DFT results

## orthorhombic Pd₅SrGe₂ (No. 71)
DFT-r2SCAN results
phonon energy below which half of the resistivity at 77 K lies: 9.3 meV